Computed values

Calculations on O₅SrV₂ in Pmmn (face: (0 1 0)) with r²SCAN+U yield a η_OER of 1.83 V, a ΔG_O* − ΔG_OH* of 0.40 eV and a ΔG(*OH) of -0.22 eV.
Calculations on α-trimanganese tetraoxide (face: (0 0 1), u: Mn 4) with r²SCAN+U with 4 eV on Mn yield a η_OER of 0.97 V, a ΔG_O* − ΔG_OH* of 2.20 eV and a ΔG(*OH) of 1.72 eV.
With r²SCAN+U with 4 eV on Fe, we obtain for Fe2GeO4 in Fd-3m (u: Fe 4) a η_OER of 1.27 V, a ΔG_O* − ΔG_OH* of 2.50 eV and a ΔG(*OH) of 0.61 eV.
Calculations on B₂NiO₆Sn in P2/c with r²SCAN+U yield a η_OER of 0.94 V, a ΔG_O* − ΔG_OH* of 2.17 eV, a ΔG(*OH) of 2.17 eV and an abs(ΔG_O* − ΔG_OH* − 1.6 eV) of 0.57 eV.
Calculations on Sr2V3O9 in Cc (u: V 3) with r²SCAN+U with 3 eV on V yield a η_OER of 1.12 V, a ΔG_O* − ΔG_OH* of 1.26 eV and a ΔG(*OH) of 0.56 eV.